Calculated properties

| crystal | space group | theory | remark | energy of mixing from Ga2PSb and Ga2AsSb in the C2/m structure [meV/atom] |
|---|---|---|---|---|
| Ga4AsPSb2 | P-1 | vdW-DF2 | doubtful: it includes the strain energy of another functional's geometry | 4.750 |